First-principles data

Calculations on a Cl atom (bonded to 2 Ir of the surface) of reacted SiCl4 (split into Cl3Si (on Ir and O) and Cl (on Ir)) on Ir(111) with one fcc-bound O atom per four top-layer Ir atoms (2×2 periodicity) (surface coverage 0.98 nm⁻²) with PBEsol ΔSCF on r²SCAN+rVV10 geometries (remark: its lab check passed, but had no case like this; other products may be lower) yield a Cl 2p3/2 BE (vs. EF, one-point calibration to experiment) of 198.24 eV. With PBEsol ΔSCF on r²SCAN+rVV10 geometries, we obtain for a Cl atom (bonded to 3 Ru of the surface) of reacted SiCl2 (split into ClSi (on Ru) and Cl (on Ru)) on bare Ru(0001) (coverage 0.99 per nm²) (remark: its lab check passed, but had no case like this; other products may be lower) a Cl 2p3/2 BE (vs. EF, one-point calibration to experiment) of 198.92 eV.